r²SCAN+rVV10 run on melt-quenched amorphous Ta0.67Si0.17Ti0.16O2.33 (remark: a learned potential made the glass) finished: density = 6.234 g/cc, Young's modulus (Y) = 84.000 GPa, mean cation coordination number = 5.246, bond length (mean) = 1.896 Å, formation energy E_f = -3.046 eV per atom
r²SCAN+rVV10 run on melt-quenched amorphous S0.5Ge0.31Se0.19 (remark: a learned potential made the glass) finished: density = 3.03 g/cc